DFT results

Calculations on the gas-phase protolysis ScCp2Cl + HCOOH → Sc(HCOO)Cp2 + HCl with ωB97X-D3(BJ) yield a length of the first reactant's scandium–chlorine bond undergoing reaction of 2.37 Å, a Mayer's bond order for the reacting scandium-chlorine bond in the first-listed reactant of 1.00, a Hirshfeld partial charge on the Sc atom of the first reactant of 0.44 e, a bond distance d(H–O) (reactant 2, reacting bond) of 0.97 Å and a second-reactant Mayer bond order for the H–O bond that undergoes reaction of 0.95.